Calculated properties

crystal; space group; theory; remark; Hf₂Ti₂BiSb–Hf₂Ti₂AsSb mixing energy (I4mm endmembers as reference) [meV atom⁻¹]
Hf₄Ti₄BiAsSb₂; #38; PET-OMAD-S (machine-learned potential); doubtful: the cell and its end members may not have kept one structure; 26.73